Calculated properties

TiNi2Zn [P4/mmm]; HSE; average DOS within approximately ±0.2 eV of the Fermi level: 0.528 states/eV per atom; mean magnitude of the group velocity on the Fermi surface: 4.720 10⁵ m/s
TaZrHfS₆ [P3m1]; HSE06+D3(BJ); average DOS within approximately ±0.2 eV of the Fermi level: 0.204 states/eV per atom
TiTa₂Ge [Cmcm]; AM05; average DOS within approximately ±0.2 eV of the Fermi level: 0.723 states/eV per atom
PtAs₂O₂ [R3̄m]; r²SCAN+rVV10 (remark: doubtful); average DOS within approximately ±0.2 eV of the Fermi level: 0.328 states/eV per atom